DFT results

At the DFT-PBE level, Si4Ge2CSn in P3m1, #156 (P3m1 configuration, 23% heteroatomic pairs) shows an E − E(P3m1 order, 31% unlike pairs) of -205.0 meV per atom.

According to HSE03, ordered MoS0.5SeTe0.5 in P3m1, #156 (P3m1 configuration, 4% heteroatomic pairs) (remark: doubtful: it includes the strain energy of another functional's geometry) has an E − E(P3m1 order, 31% unlike pairs) of -2.543 meV per atom.